Q: What does r2SCAN give for tetragonal PdPtGe (space group #129)?
A: The incompressibility is 172 GPa.

Q: What does PET-OMat-S (machine-learned potential) give for a neutral Si-on-Ge antisite in GeSi11 (space group R3) (48-atom cell, Si-rich)?
A: The defect formation energy is 0.09 eV.